When SrIrInGa (space group R3m, #160) is calculated with DFT (r2SCAN), the states at the Fermi level is 0.35 per eV per atom.
We ran r2SCAN+U on Eu2FeSbO6 (space group C2/m, #12) and found that its states at the Fermi level is 0.97 per eV per atom.
When VMo2Cr (space group P4/mmm) is calculated with DFT (r2SCAN), the states at the Fermi level is 0.47 per eV per atom.
We ran DFT (r2SCAN) on Y6SnAs2S3 (space group C2/m, #12) and found that its states at the Fermi level is 0.31 per eV per atom.
We ran DFT (r2SCAN) on SrPdZn (space group Pnma) and found that its states at the Fermi level is 0.37 per eV per atom.
We ran DFT (r2SCAN) on Ti4TaRh3 (space group P4/mmm) and found that its states at the Fermi level is 0.97 per eV per atom.
When Sr2MgAu4Zn3 (space group P-4m2, #115) is calculated with DFT (r2SCAN), the states at the Fermi level is 0.40 per eV per atom.
When Sr3HfRuO7 (space group I4mm, #107) is calculated with DFT (r2SCAN), the states at the Fermi level is 0.22 per eV per atom.
When K2Tl2Te2Se (space group C2/m, #12) is calculated with r2SCAN+rVV10, the states at the Fermi level is 0.029 per eV per atom.
When InBi3 (space group C222, #21) is calculated with r2SCAN+rVV10, the states at the Fermi level is 0.47 per eV per atom.
When Ba2TaAs3 (space group Cmcm) is calculated with r2SCAN+rVV10, the states at the Fermi level is 0.31 per eV per atom.
When RhSbSe (space group Pmn21, #31) is calculated with DFT (r2SCAN), the states at the Fermi level is 0.062 per eV per atom.